Within r²SCAN+rVV10//rev-vdW-DF2, CH2CCH2 adsorbed on Ir(111) precovered with 6.2 CH3C per nm² (1.61 nm² cell) (remark: the same calculation in rev-vdW-DF2 missed its lab check on clean surfaces) is found to have an adsorption energy (negative if bound) of -2.13 eV.